First-principles data

Within OFR2, W substituting for Al in MnAl [Pm-3m] (6.25% W) is found to have an average DOS within approximately ±0.4 eV of the Fermi level of 0.795 states/eV per atom, a spin polarization near EF of -17.69 %, a cell spin magnetic moment of 44.73 μB and a maximum spin magnetic moment on a single atom of 2.967 μB.

ordered HfTe₁.₅Se₂.₅ [Pm] was studied in HSE, where its average DOS within approximately ±0.4 eV of the Fermi level equals 0.093 states/eV per atom and its mixing energy relative to HfTe₄ and HfSe₄ in the P4/mcc structure equals 1.069 meV/atom.

Niobium on the titanium site in 1T-TiTe₂ [P3̄m1] (1 out of 9) was studied in mBEEF, where its average DOS within approximately ±0.4 eV of the Fermi level equals 0.478 states/eV per atom.

Within r²SCAN, a neutral missing iron atom (next to 8 Fe, 2 Ge and 2 Si) in ordered Fe₃Ge₀.₅Si₀.₅ [P4/mmm] (32 atoms/cell) is found to have an average DOS within approximately ±0.4 eV of the Fermi level of 0.513 states/eV per atom, a spin polarization near EF of -16.03 %, a cell spin magnetic moment of 59.06 μB and a maximum spin magnetic moment on a single atom of 2.770 μB.

Within GGA-PBEsol, Ga1 Ru2 V1 [P4₂/mmc] is found to have an average DOS within approximately ±0.4 eV of the Fermi level of 0.481 states/eV per atom.

A neutral carbon-on-nitrogen antisite in C3 Hf2 N1 Ta2 [Pmmm] (32 atoms/cell) was studied in GGA-PBEsol, where its average DOS within approximately ±0.4 eV of the Fermi level equals 0.235 states/eV per atom.

Within r²SCAN+SOC, aluminum on the gallium site in ordered In₀.₇₅Ga₀.₂₅Bi [P4̄3m] (1 out of 4) is found to have an average DOS within approximately ±0.4 eV of the Fermi level of 0.349 states/eV per atom.

Within GGA-PBEsol, a neutral missing silicon atom in Pd5 Si1 Sn1 [P4/mmm] (28 atoms/cell) is found to have an average DOS within approximately ±0.4 eV of the Fermi level of 0.429 states/eV per atom.

Cd2Hf2Pt3 [Cm] was studied in r²SCAN, where its average DOS within approximately ±0.4 eV of the Fermi level equals 0.439 states/eV per atom.

Neutral nitrogen in an interstitial position in Rh3 W1 [C2/m] (32 atoms/cell) was studied in HSE, where its average DOS within approximately ±0.4 eV of the Fermi level equals 0.540 states/eV per atom.

Within r²SCAN+SOC, scandium on the zirconium site in As2 Mg1 Zr2 [P4/mbm] (1 out of 12) is found to have an average DOS within approximately ±0.4 eV of the Fermi level of 0.440 states/eV per atom.

Within r²SCAN+rVV10, Y7Ni2Te2 [Imm2] is found to have an average DOS within approximately ±0.4 eV of the Fermi level of 0.827 states/eV per atom.

Silver on the titanium site in B2 TiCo (Ag doping level: 6.25%) was studied in r²SCAN, where its average DOS within approximately ±0.4 eV of the Fermi level equals 0.530 states/eV per atom, its spin polarization near EF equals 65.06 %, its cell spin magnetic moment equals 12.49 μB and its maximum spin magnetic moment on a single atom equals 1.395 μB.

Iron on the molybdenum site in Mo1 V7 [R3̄m] (1 out of 4) was studied in r²SCAN, where its average DOS within approximately ±0.4 eV of the Fermi level equals 1.347 states/eV per atom.

Co2 Fe6 Mn1 [R3̄] was studied in LDA, where its average DOS within approximately ±0.4 eV of the Fermi level equals 1.230 states/eV per atom, its spin polarization near EF equals 7.53 % and its maximum spin magnetic moment on a single atom equals 2.175 μB.

A neutral Cr vacancy in CrCo2Ge [Fm-3m] (32-atom cell) was studied in r²SCAN, where its average DOS within approximately ±0.4 eV of the Fermi level equals 0.631 states/eV per atom, its spin polarization near EF equals 52.15 %, its cell spin magnetic moment equals 26.36 μB and its maximum spin magnetic moment on a single atom equals 2.111 μB.

Within r²SCAN, Al3 Co1 Ni2 Zr3 [P6̄2m] is found to have an average DOS within approximately ±0.4 eV of the Fermi level of 0.642 states/eV per atom.

Within r²SCAN+rVV10, ruthenium on the iron site in Co5 Fe4 [I4/mmm] (1 out of 12) is found to have an average DOS within approximately ±0.4 eV of the Fermi level of 0.588 states/eV per atom, a spin polarization near EF of -52.55 %, a cell spin magnetic moment of 61.51 μB and a maximum spin magnetic moment on a single atom of 3.013 μB.

In1 Mn1 Ta2 [P4/mmm] was studied in r²SCAN, where its average DOS within approximately ±0.4 eV of the Fermi level equals 0.627 states/eV per atom.

Iron on the platinum site (site 2 of 5) in Cr1 Pd3 Pt12 [P4/mmm] (Fe doping level: 8.33%) was studied in PBEsol+SOC, where its average DOS within approximately ±0.4 eV of the Fermi level equals 1.165 states/eV per atom, its cell spin magnetic moment equals 7.359 μB, its maximum spin magnetic moment on a single atom equals 3.210 μB and its maximum absolute local orbital moment equals 0.213 μB.

Within GGA-PBEsol, neutral carbon in an interstitial position in V1 W1 [Fd3̄m] (32 atoms/cell) is found to have an average DOS within approximately ±0.4 eV of the Fermi level of 0.824 states/eV per atom.

Within optB88-vdW, lead on the tantalum site in Mo2 Si3 Ta2 W1 [C2/c] (1 out of 8) is found to have an average DOS within approximately ±0.4 eV of the Fermi level of 0.549 states/eV per atom.

Within r²SCAN, a neutral missing magnesium atom in Mg1 Rh4 Zr3 [R3̄m] (32 atoms/cell) is found to have an average DOS within approximately ±0.4 eV of the Fermi level of 0.672 states/eV per atom.

Within HSEsol, a neutral silver-on-tellurium antisite (next to 4 Ni) in Ag1 Ni5 Te8 [I4̄m2] (28 atoms/cell) is found to have an average DOS within approximately ±0.4 eV of the Fermi level of 0.418 states/eV per atom.